{"compound": "Al₂PAs", "space_group": "No. 115", "method": "PBEsol on HSE06 bands with spin–orbit coupling", "remark": "doubtful", "electron mobility at 300 K (in the basal plane) [cm²/(V s)]": 530.1, "electron mobility at 300 K (in the strained plane, on average) [cm²/(V s)]": 530.1, "hole mobility at 300 K (mean over directions) [cm²/(V s)]": 149.0, "hole mobility at 300 K (along c) [cm²/(V s)]": 134.0, "hole mobility at 300 K (normal to the strained plane) [cm²/(V s)]": 134.0}